First-principles data

compound  symmetry  theory  density [g/cm³]  energy above competing phases [meV/atom]  cohesive energy [eV/atom]
NaMgSb  P4/nmm  r²SCAN+rVV10  3.46  -121  2.56